DFT results

With rev-vdW-DF2, we obtain for CH2C(CH2)NC adsorbed on Ni-terminated δ-Ni2Si(100) (axes b < a < c) precovered with 8.6 SiCl per nm² (1.05 nm² cell) (remark: the layer has a lower arrangement that the search missed) a d_max(C-N) within the adsorbate of 1.40 Å, a C–C bond length in the adsorbate of 1.39 Å and a carbon–hydrogen bond length in the adsorbate of 1.09 Å.